{"compound": "amorphous SiO2 with 4.1 OH per nm²", "system": "reaction O-H* + Ru(dmpd)2 → O-Ru(dmpd)* + Hdmpd (Ru(dmpd)2 = bis(2,4-dimethylpentadienyl)ruthenium), 1.45 nm² cell", "method": "r²SCAN+rVV10", "remark": "this method missed its lab check on barriers; a higher saddle may lie on the way; a lower path may exist; one patch of a glass that a learned potential made; the saddle may be that of another motion; the slab has a lower form", "activation barrier relative to the adsorbed state [eV]": 1.38, "E_TS relative to the separated reactants [eV]": 0.10}
{"compound": "clean Si(001)-2×1", "system": "reaction SiHCl3(g) → SiHCl2* + Cl* (dissociative adsorption; the two halves go to the two atoms of one dimer) at whichever two nearby dimer atoms give the lowest path (bare Si and bare Si), 2.36 nm² cell", "method": "r²SCAN+rVV10", "remark": "this method missed its lab check on barriers; a barrierless path may exist", "E_a from the adsorbed state [eV]": 0.14, "E_TS relative to separated reactants [eV]": -0.26, "backward reaction barrier [eV]": 2.18, "energetic span δE, max(E_j − E_i) with state j after state i [eV]": 0.14}